TiAu$_3$Zn$_3$ (R-3, #148) | DFT-PBEsol | bulk modulus: 131 GPa
In$_2$GaAlO$_6$ (R-3, #148) | DFT-PBEsol | mean electronic relative permittivity: 4.589 | long-wavelength refractive index (mean over directions): 2.142
(110)-oriented Ba$_2$CdAsBi surface (Cmc2$_1$, #36), t$_{film}$ = 9.1 Å | DFT-HSE06 | electron affinity: 1.9 eV
CsNaCdO$_2$ (C2/c, #15) | DFT-PBEsol | mean electron mass: 0.30 m_e